formula & symmetry & case & method & remark & result \\
\hline
magnesium mercury sulfide MgHgS2 & Pmc2_1, no. 26 & - & r²SCAN & - & ΔHf -0.92 eV/atom \\
AgAsO3 & C2/m & - & r²SCAN & without LO-TO splitting & highest phonon wavenumber at q = 0 (without LO–TO splitting) 742 cm^-1 \\
LaAu4Si2 & Cmmm & Si 2p3/2 core level & HSE06 & - & binding energy below the Fermi energy 99.60 eV \\
Zr2Al3 & Fdd2 & - & r²SCAN & - & electrical resistivity at 300 K 36.0 μΩ-cm \\